| Formula | Space group | Case | Functional | Remark | Result |
|---|---|---|---|---|---|
| PtSe | P4₂/mmc | neutral V_Se, Se-rich regime | r2SCAN meta-GGA | ends as Pt on Se's site beside a vacancy of Pt | formation energy before geometry optimization 4.10 eV |
| Ca₃Ga₂Si₃O₁₂ garnet | - | neutral V_Ca, Ca-rich regime | r2SCAN meta-GGA | - | formation energy before geometry optimization 11.34 eV; ΔM_net 2 μB |
| Hf₂CuGe | P2₁/m | neutral V_Ge, Ge-rich regime | r2SCAN meta-GGA | - | formation energy before geometry optimization 3.58 eV; ΔM_net 0.0 μB |
| RbBF4 | Pnma | neutral B vacancy, B-rich | r2SCAN meta-GGA | - | formation energy before geometry optimization 14.82 eV; ΔM_net 1 μB |
| AgCu2TeO6 | C2/c | neutral Cu vacancy, Cu-rich | r2SCAN meta-GGA | - | formation energy before geometry optimization 4.05 eV; ΔM_net 1 μB |
| Mo2C | Pbcn | neutral Mo vacancy, Mo-rich | r2SCAN meta-GGA | - | formation energy before geometry optimization 2.89 eV; ΔM_net 0.0 μB |
| YMn₂SiN | Cmcm | neutral V_Y, Y-rich regime | r2SCAN meta-GGA | - | formation energy before geometry optimization 5.38 eV; ΔM_net 0.1 μB |
| CsMnO₄ | Pnma | neutral V_Cs, Cs-rich regime | r2SCAN meta-GGA | - | formation energy before geometry optimization 6.92 eV; ΔM_net 1 μB |
| TiRu₃O₈ | Immm | neutral V_Ru, 4f site (0.26, 0.5, 0), under Ru-rich conditions | r2SCAN meta-GGA | - | formation energy before geometry optimization 6.19 eV; ΔM_net 0.3 μB |
| Sr₃Ga₂O₆ | I4/mmm | neutral V_Ga, Ga-rich regime | r2SCAN meta-GGA | - | formation energy before geometry optimization 9.69 eV |
| Sn2P2S6 | P21/c | neutral P vacancy, P-rich | r2SCAN meta-GGA | Another defect let the crystal relax to a form that is 5 meV per atom lower, so the crystal is unstable at 0 K, and these numbers are for the undistorted form | formation energy before geometry optimization 6.58 eV; ΔM_net 1 μB |
| ordered W₀.₇₅Mo₀.₂₅ | Fm-3m | neutral V_Mo, Mo-rich regime | r2SCAN meta-GGA | - | formation energy before geometry optimization 3.52 eV; ΔM_net 0.0 μB |